{"compound": "hydroxylated m-ZrO₂(1̄11) with 4.5 × 10¹⁴ bridging OH/cm²", "system": "MoO2Cl2 adsorbed on a full inhibitor layer of butanal (bound by butanal + H* → C4H9O*; 3.0 per nm²), less one molecule per cell,, 1.33 nm² of surface per supercell", "method": "transition-state theory on rev-vdW-DF2//r²SCAN+rVV10", "remark": "not checked against measurements; with estimated vibrations", "Arrhenius activation energy E_a,des for desorption of the intact molecule, T = 400 °C [eV]": 1.81, "log10(k_des/s⁻¹) for molecular desorption at 250 °C": 1.2, "log10(k_des/s⁻¹) for molecular desorption at 400 °C": 5.1, "log10(k_des/s⁻¹) for molecular desorption at 550 °C": 7.6}